Calculated properties

Within r2SCAN+rVV10, the reaction Si-H + H2O → Si-OH + H2 of one molecule with one Si-H bond in amorphous hydrogenated silicon carbonitride (a-SiCN:H) containing 39 at.% hydrogen (Si36N22C28H54 model) (at one 1.48 Å bond picked for a low product, with the attacked Si bonded to 2 H, 1 N and 1 C, and the leaving H to 1 Si, in the product) (remark: the glass is a bond-switching model) is found to have a Bader charge of the attacked Si of 2.97 e and a Bader charge of the molecule's O of -1.50 e.
The reaction Si-O + H2S → Si-SH + H-O of one molecule with one Si-O bond in organosilicate glass (SiCOH) with CH3/Si = 2/3 (Si27C18O45H54 model) (unreacted host alone, at one 1.63 Å bond selected for a low saddle-point energy, between the attacked Si (bonded to 4 O) and the leaving O (bonded to 2 Si, bond angle 126°)) was studied in r2SCAN+rVV10 (remark: the glass is a bond-switching model), where its Bader charge of the attacked Si equals 3.26 e and its Bader charge of the leaving O equals -1.64 e.